Simulation summary

Task: estimate the optB88-vdW//r²SCAN+rVV10 result for a full inhibitor layer of (diethylamino)trimethylsilane (bound by SiMe3(NEt2) → SiC7H18N* + ½ H2) on pristine Cu(111) (1.48 nm² supercell, coverage of 1.3 molecules/nm²) (remark: r2SCAN+rVV10 missed its lab check on layers' densities and losses; the full layer is unfavourable at 200 °C and 100 Pa; this layer may not form).
Answer: mean reaction energy per molecule -0.15 eV and reaction energy of putting back the most weakly held molecule -0.08 eV

Q: What does r²SCAN+rVV10 give for a full inhibitor layer of 3-hexyne (bound by hexyne → C6H9* + ½ H2) on pristine Mo(110) (1.54 nm² supercell, coverage of 3.3 molecules/nm²) (remark: this method missed its lab check on layers' densities and losses)?
A: The mean reaction energy per molecule is -3.30 eV and the reaction energy of putting back the most weakly held molecule is -2.67 eV.

Q: What does RPBE//r²SCAN+rVV10 give for a full inhibitor layer of diethyl sulfide (bound by Et2S → C2H5S* + C2H5*) on bare Ru(0001) (1.57 nm² cell, 2.5 molecules per nm²) (remark: r2SCAN+rVV10 missed its lab check on layers' densities and losses; this form may be reached only by further steps)?
A: The mean reaction energy per molecule is -0.94 eV and the reaction energy of putting back the most weakly held molecule is -0.53 eV.

Q: What does r²SCAN+rVV10 give for a full inhibitor layer of acetic acid (bound by AcOH + OH* → C2H3O2* + H2O) on disordered RuO2 layer on Ru(0001), with 3.8 OH per nm² (a model of ruthenium's native oxide) (1.57 nm² cell, 3.8 molecules per nm²) (remark: this method missed its lab check on layers' densities and losses; one patch of a glass that a learned potential made; sensitive to the site)?
A: The mean reaction energy per molecule is -0.50 eV and the reaction energy of putting back the most weakly held molecule is -0.27 eV.

Task: estimate the optB88-vdW//r²SCAN+rVV10 result for a full inhibitor layer of aniline (bound by aniline + OH* → C6H6N* + H2O) on amorphous MoO₃, OH coverage 4.1 nm⁻² (native MoOx model) (1.46 nm² supercell, coverage of 2.7 molecules/nm²) (remark: r2SCAN+rVV10 missed its lab check on layers' densities and losses; one patch of a glass that a learned potential made; this layer may not form).
Answer: mean reaction energy per molecule -0.10 eV and reaction energy of putting back the most weakly held molecule -0.09 eV

Task: estimate the r²SCAN+rVV10 result for a full inhibitor layer of 1-hexyne (bound by BuCCH + H* → C6H11*) on amorphous Al₂O₃ surface bearing 7.2 OH groups per nm² (1.11 nm² supercell, coverage of 3.6 molecules/nm²) (remark: this method missed its lab check on layers' densities and losses; one patch of a glass that a learned potential made; sensitive to the site; the slab has a lower form; this layer may not form).
Answer: mean reaction energy per molecule -1.94 eV and reaction energy of putting back the most weakly held molecule -1.77 eV

Task: estimate the optB88-vdW//r²SCAN+rVV10 result for a full inhibitor layer of butanethiol (bound by BuSH + OH* → C4H9S* + H2O) on amorphous TiO2 with 4.1 OH per nm² (1.46 nm² cell, 2.7 molecules per nm²) (remark: r2SCAN+rVV10 missed its lab check on layers' densities and losses; one patch of a glass that a learned potential made; the full layer is unfavourable at 200 °C and 100 Pa).
Answer: mean reaction energy per molecule -0.11 eV and reaction energy of putting back the most weakly held molecule 0.03 eV

Q: What does r²SCAN+rVV10 give for a full inhibitor layer of methanethiol (bound by MeSH → CH3S* + ½ H2) on bare W(110) (1.48 nm² cell, 8.1 molecules per nm²) (remark: this method missed its lab check on layers' densities and losses; its electronic state is in doubt)?
A: The mean reaction energy per molecule is -2.03 eV and the reaction energy of putting back the most weakly held molecule is -0.97 eV.

Task: estimate the HSE06-D3(BJ)//r²SCAN+rVV10 result for a full inhibitor layer of isopropanol (bound by iPrOH + OH* → C3H7O* + H2O) on amorphous HfO₂ surface bearing 6.7 OH groups per nm² (1.19 nm² supercell, coverage of 5.0 molecules/nm²) (remark: r2SCAN+rVV10 missed its lab check on layers' densities and losses; one patch of a glass that a learned potential made; the full layer is unfavourable at 200 °C and 100 Pa).
Answer: mean reaction energy per molecule -0.09 eV and reaction energy of putting back the most weakly held molecule 0.27 eV

Q: What does r²SCAN+rVV10 give for a full inhibitor layer of (dimethylamino)trimethylsilane (bound by SiMe3(NMe2) → SiC5H14N* + ½ H2) on bare Co(0001) (1.47 nm² cell, 2.0 molecules per nm²) (remark: this method missed its lab check on layers' densities and losses)?
A: The mean reaction energy per molecule is -0.72 eV and the reaction energy of putting back the most weakly held molecule is -0.64 eV.

Task: estimate the r²SCAN+rVV10 result for a full inhibitor layer of pyrrole (bound by pyrrole → C4H4N* + ½ H2) on bare TiN(100) (1.78 nm² cell, 3.9 molecules per nm²) (remark: this method missed its lab check on layers' densities and losses).
Answer: mean reaction energy per molecule -1.14 eV and reaction energy of putting back the most weakly held molecule -1.08 eV

Task: estimate the HSE06-D3(BJ)//r²SCAN+rVV10 result for a full inhibitor layer of butanethiol (bound by BuSH + OH* → C4H9S* + H2O) on amorphous Ta₂O₅ surface bearing 4.7 OH groups per nm² (1.27 nm² supercell, coverage of 3.1 molecules/nm²) (remark: r2SCAN+rVV10 missed its lab check on layers' densities and losses; one patch of a glass that a learned potential made; the full layer is unfavourable at 200 °C and 100 Pa; the slab has a lower form).
Answer: mean reaction energy per molecule -0.25 eV and reaction energy of putting back the most weakly held molecule -0.38 eV

Q: What does ωB97M-V//r²SCAN+rVV10 give for a full inhibitor layer of butyltrihydroxysilane (bound by Si(nBu)(OH)3 + H* → SiC4H11O2* + H2O) on amorphous SiO₂ surface bearing 4.1 OH groups per nm² (1.45 nm² supercell, coverage of 2.8 molecules/nm²) (remark: r2SCAN+rVV10 missed its lab check on layers' densities and losses; one patch of a glass that a learned potential made; the slab has a lower form)?
A: The mean reaction energy per molecule is -0.89 eV and the reaction energy of putting back the most weakly held molecule is -0.98 eV.

Task: estimate the r²SCAN+rVV10 result for a full inhibitor layer of butanethiol (bound by BuSH + OH* → C4H9S* + H2O) on Cu₂O(100) with bridging OH at an areal density of 5.6/nm², standing in for copper's native oxide (1.43 nm² supercell, coverage of 5.6 molecules/nm²) (remark: this method missed its lab check on layers' densities and losses).
Answer: mean reaction energy per molecule -1.31 eV and reaction energy of putting back the most weakly held molecule -1.48 eV

Q: What does HSE06-D3(BJ)//r²SCAN+rVV10 give for a full inhibitor layer of aniline (bound by aniline + OH* → C6H6N* + H2O) on a-WO₃ with 4.1 OH/nm² (W native oxide model) (1.46 nm² supercell, coverage of 2.7 molecules/nm²) (remark: r2SCAN+rVV10 missed its lab check on layers' densities and losses; one patch of a glass that a learned potential made; this layer may not form)?
A: The mean reaction energy per molecule is -0.10 eV and the reaction energy of putting back the most weakly held molecule is 0.02 eV.

Task: estimate the optB88-vdW//r²SCAN+rVV10 result for a full inhibitor layer of (dimethylamino)trimethylsilane (bound by SiMe3(NMe2) + H* → SiC3H9* + C2H7N) on Co native oxide surface model: wurtzite CoO(0001), 5.7 OH/nm², all bridging (1.40 nm² supercell, coverage of 2.8 molecules/nm²) (remark: r2SCAN+rVV10 missed its lab check on layers' densities and losses; this layer may not form; this method nearly closes the oxide's gap).
Answer: mean reaction energy per molecule -1.04 eV and reaction energy of putting back the most weakly held molecule -1.27 eV